First-principles data

Within RPBE on rescaled r²SCAN geometries, the bound P–vacancy pair, with the vacancy on the Si site, in cobalt monosilicide [P213] (remark: not checked against measurements) is found to have a log₁₀ cv for 50% P trapping at 100 °C (cv in vacancies per host atom) of -98.3, a log₁₀ cv for 50% P trapping at 400 °C (cv in vacancies per host atom) of -54.5 and a log₁₀ cv for 50% P trapping at 800 °C (cv in vacancies per host atom) of -34.2.
Within r²SCAN on HSE06 geometries, Si(Ga)–Te(P) in zinc-blende gallium(III) phosphide (charge +1, spin 1/2, about C3v symmetry, nucleus: P with 4 Ga at 2.36 Å, 5.52 Å from the atom with the most spin, mean of 3 alike) (remark: this charge is never the stable one; the isotropic part lacks core polarization) is found to have an isotropic hfcc a(³¹P) of 46.5 MHz and an anisotropic part of the ³¹P hyperfine tensor, (A∥ − a_iso)/2 of 3.41 MHz.